Calculated properties

[r2SCAN-D4/SMD//B3LYP-D4] aqueous Sc(OH)F(H₂O)-OSc(OH)₂(H₂O) + OH⁻ reaction (Sc–O cleavage, Sc₂O₃ cluster model), with 3 extra water molecules treated explicitly, 1 mol L⁻¹ etchant, via hydrolysis (remark: this method missed its lab check; the metal has fewer neighbors than in many solids, so may react far more easily than its film; the metal may hold too few waters; ωB97M-V's barriers on metals are below measured ones; forms with a further bridge, which can be much lower, were left out): maximum Gibbs energy rise from the reactants or any minimum to a later transition state at 25 °C = 32.2 kJ mol⁻¹, log10(k_Eyring/s⁻¹) per bond at 25 °C with 1 mol/L etchant = 7.2
[LC-ωPBE-D3(BJ)/SMD//B3LYP-D4] aqueous hydrolysis of the Si–H bond of Si(OSiH₃)₂(SiH₃)–H with the help of H₃PO₄ (Si native oxide model cluster), with 3 extra explicit water molecules and 1 M etchant, via an associative route other than the lowest route identified (remark: this method missed its lab check): maximum Gibbs energy rise from the reactants or any minimum to a later transition state at 25 °C = 103.6 kJ mol⁻¹
[PBE0-D3(BJ)/SMD//B3LYP-D4] the aqueous cleavage of the Ta-O bond of TaO(OH)2-OTaO(OH)2 (a cluster model of Ta2O5) by HF2⁻, no further explicit waters, etchant at 1 mol/L, a path on which the metal first binds the new group (remark: this method missed its lab check; rough, as its top isn't a saddle; the metal has fewer neighbors than in many solids, so may react far more easily than its film; the metal may hold too few waters; with so few waters the barrier may be far off; ωB97M-V's barriers on metals are below measured ones; forms with a further bridge, which can be much lower, were left out): maximum Gibbs energy rise from the reactants or any minimum to a later transition state at 25 °C = 44.1 kJ mol⁻¹, log10(k_Eyring/s⁻¹) per bond at 25 °C with 1 mol/L etchant = 5.1
[PBE0-D3(BJ)/SMD//B3LYP-D4] Si(CH₂CH₂CF₃)(CH₃)₂-OSiH₃ cluster (model of a silylated oxide or low-k film) undergoing Si-O bond scission by H₃O⁺ acid hydrolysis in water, 3 extra explicit H2O, [etchant] = 1 M, associative pathway (remark: this method missed its lab check; probably too high, as the hydronium must stay beside the bond): maximum Gibbs energy rise from the reactants or any minimum to a later transition state at 25 °C = 102.1 kJ mol⁻¹, log10(k_Eyring/s⁻¹) per bond at 25 °C with 1 mol/L etchant = -5.1
[PBE0-D3(BJ)/SMD//B3LYP-D4] oxidation of SiF₃-Si(SiH₃)(GeH₃)₂ (a cluster analogue of SiGe) at its Si-Si linkage by H₂O₂ in aqueous media, 3 additional explicit water molecules, 1 M etchant, stepwise oxidation (remark: this method missed its lab check): maximum Gibbs energy rise from the reactants or any minimum to a later transition state at 25 °C = 47.3 kJ mol⁻¹, log10(k_Eyring/s⁻¹) per bond at 25 °C with 1 mol/L etchant = 4.5
[DLPNO-CCSD(T)/CBS//B3LYP-D4 plus ωB97M-V/SMD solvation] Si-N cleavage reaction in the SiN_x wet etch by aqueous HF (model cluster SiF₃-NHSiH₃), 4 extra explicit H2O, [etchant] = 1 M, associative pathway (remark: this method missed its lab check; ωB97M-V's Si-N barriers are far below those from measured etch rates): maximum Gibbs energy rise from the reactants or any minimum to a later transition state at 25 °C = 46.9 kJ mol⁻¹, log10(k_Eyring/s⁻¹) per bond at 25 °C with 1 mol/L etchant = 4.6
[LC-ωPBE-D3(BJ)/SMD//B3LYP-D4] aqueous oxidation of the Si-H bond of an edge Si(OH)-H group on an H-capped ten-atom silicon cage modelling the Si(100) face, by H₂O₂ with HCl, microsolvated by 3 additional waters, 1 M etchant with its components preassociated, oxidation via a stepwise route (remark: this method missed its lab check): maximum Gibbs energy rise from the reactants or any minimum to a later transition state at 25 °C = 123.2 kJ mol⁻¹, log10 of the per-bond transition state theory rate in s⁻¹ at 25 °C with 1 M preformed etchant complex = -8.8
[ωB97M-V/SMD//B3LYP-D4] aqueous-phase scission of the silicon–germanium bond in SiF₃-Ge(GeH₃)₃ (a molecular model for SiGe) by HF, 3 extra explicit H2O, [etchant] = 1 M, associative pathway (remark: this method missed its lab check; B3LYP-D4 and ωB97M-V disagree, so the saddle may be misplaced; a lower path may exist; ωB97M-V's barriers for Ge and SiGe are far above those from measured etch rates): maximum Gibbs energy rise from the reactants or any minimum to a later transition state at 25 °C = 72.9 kJ mol⁻¹, log10(k_Eyring/s⁻¹) per bond at 25 °C with 1 mol/L etchant = 0.0, log10 of the dilute-limit bimolecular TST rate constant per bond in M⁻¹ s⁻¹ at 25 °C = 0.0
[ωB97M-V/C-PCM//B3LYP-D4] Si-Si bond cleavage in Si(SiH₃)(OH)₂-SiH₃ (a cluster model of silicon) by HF in aqueous solution, 6 extra explicit H2O, [etchant] = 1 M, associative pathway (remark: this method missed its lab check; rough, as its top isn't a saddle): maximum Gibbs energy rise from the reactants or any minimum to a later transition state at 25 °C = 71.1 kJ mol⁻¹, log10(k_Eyring/s⁻¹) per bond at 25 °C with 1 mol/L etchant = 0.3
[LC-ωPBE-D3(BJ)/SMD//B3LYP-D4] aqueous cleavage of the Si-H bond of SiH2(NH2)-H (a cluster model of hydrogen-rich nitride or polysilazane) by HF, explicit solvation by 3 further H2O, 1 mol/L etchant, second pathway other than the lowest identified, proceeding associatively (remark: this method missed its lab check): maximum Gibbs energy rise from the reactants or any minimum to a later transition state at 25 °C = 115.0 kJ mol⁻¹
[PBE0-D3(BJ)/SMD//B3LYP-D4] Si–Ge bond-breaking reaction in the etching of SiGe by aqueous HF₂⁻ with NH₄⁺, modeled by the SiH₃-GeH₃ cluster, 3 extra explicit H2O, [preassociated etchant] = 1 M, associative alternative to the lowest-energy path found (remark: this method missed its lab check; ωB97M-V's barriers for Ge and SiGe are far above those from measured etch rates): maximum Gibbs energy rise from the reactants or any minimum to a later transition state at 25 °C = 92.0 kJ mol⁻¹
[PBE0-D3(BJ)/SMD//B3LYP-D4] aqueous oxidation of the Si-H bond of Si(OH)-H on an edge of a ten-atom cage cut from silicon and capped with H, as on a (100) face (a cluster model of silicon) by peracetic acid with HF, microsolvated by 3 additional waters, 1 M etchant with its components preassociated, oxidation via a stepwise route (remark: this method missed its lab check): maximum Gibbs energy rise from the reactants or any minimum to a later transition state at 25 °C = 82.8 kJ mol⁻¹, log10 of the per-bond transition state theory rate in s⁻¹ at 25 °C with 1 M preformed etchant complex = -1.7
[PBE0-D3(BJ)/SMD//B3LYP-D4] reaction in water of the HF₂⁻ anion with the silicon nitride model compound Si(OH)₃-NH₂ to break the Si–N bond, +1 explicit H₂O, etchant 1 mol/L, alternative associative pathway (not the lowest-barrier one found) (remark: this method missed its lab check; with so few waters the barrier may be far off; ωB97M-V's Si-N barriers are far below those from measured etch rates): maximum Gibbs energy rise from the reactants or any minimum to a later transition state at 25 °C = 49.3 kJ mol⁻¹
[PBE0-D3(BJ)/SMD//B3LYP-D4] neutral Si–Ge bond hydrolysis in SiH₂(GeH₃)–GeH₃ (SiGe cluster model) in water, +2 explicit H2O, pure H2O, direct, no adduct (remark: this method missed its lab check; rough, as its top isn't a saddle; ωB97M-V's barriers for Ge and SiGe are far above those from measured etch rates): maximum Gibbs energy rise from the reactants or any minimum to a later transition state at 25 °C = 132.9 kJ mol⁻¹, log₁₀(k_TST/s⁻¹) per bond (pure H₂O, 25 °C) = -10.5
[ωB97M-V/C-PCM//B3LYP-D4] Si(OSiH₃)(OH)₂–OSiH₃ + H₃O⁺(aq) (Si–O acid hydrolysis, SiO₂ cluster model), 1 additional explicit water molecule(s), etchant 1 mol/L, associative pathway (remark: this method missed its lab check; with so few waters the barrier may be far off): maximum Gibbs energy rise from the reactants or any minimum to a later transition state at 25 °C = 72.8 kJ mol⁻¹, log10(k_Eyring/s⁻¹) per bond at 25 °C with 1 mol/L etchant = 0.0
[ωB97M-V/SMD//B3LYP-D4] aqueous-phase scission of the scandium–nitrogen bond in ScF₂(H₂O)-NHSc(OH)₂(H₂O) (a molecular model for ScN) by HCl, pathway with the new ligand coordinating to the metal first, 3 additional explicit waters, preformed etchant complex at 1 mol/L (remark: this method missed its lab check; the metal has fewer neighbors than in many solids, so may react far more easily than its film; the metal may hold too few waters; ωB97M-V's barriers on metals are below measured ones; forms with a further bridge, which can be much lower, were left out): maximum Gibbs energy rise from the reactants or any minimum to a later transition state at 25 °C = 59.5 kJ mol⁻¹, log10 of the per-bond transition state theory rate in s⁻¹ at 25 °C with 1 M preformed etchant complex = 2.4